compound  case  method  remark  initial-state ΔBE(Ga 1s) vs. the Ga mean in the defect-free film [eV]  initial-state ΔBE(Ga 1s) vs. the same atom without the defect [eV]
am-InGaZnO₄  Ga atom (bonded to 4 O and 1 H; to 4 O without the defect; 1.80 Å from the defect) at interstitial H (charge -1; as H on metal; nearest metals Zn at 1.7 Å, Ga at 1.8 Å, Zn at 2.7 Å, Ga at 2.9 Å and Zn at 3.0 Å)  r2SCAN  not checked against measurements; a learned potential made the glass; usually not the lowest form at this charge; without the cell's charged background, about 0.2 eV higher per unit of positive charge; with the core hole its sign may differ  -0.09  -0.26
am-Ga₂O₃  Ga atom (bonded to 5 O; 2.41 Å from the defect) at interstitial H (charge -1; as a hydroxyl; nearest metals Ga at 2.4 Å, Ga at 2.4 Å, Ga at 2.8 Å, Ga at 3.2 Å and Ga at 3.4 Å)  r2SCAN  not checked against measurements; a learned potential made the glass; metals trap two of the electrons, and in HSE06 such forms are almost never as stable as charge +1; includes a lasting rearrangement of the glass; without the cell's charged background, about 0.2 eV higher per unit of positive charge; with the core hole its sign may differ  0.00  -0.03
amorphous In-Ga-Zn-O (In:Ga:Zn = 1:3:2)  Ga atom (bonded to 4 O; 3.80 Å from the defect) at an O vacancy holding one H (charge -1; as H on metal; the missing O was bonded to 1 Ga and 3 Zn; nearest metals Ga at 1.6 Å, Zn at 1.6 Å, Ga at 2.0 Å, Ga at 3.2 Å and Ga at 3.3 Å)  r2SCAN  not checked against measurements; a learned potential made the glass; it may ionize in a larger cell; metals trap two of the electrons, and in HSE06 such forms are almost never as stable as charge +1; without the cell's charged background, about 0.2 eV higher per unit of positive charge; with the core hole its sign may differ  0.05  -0.03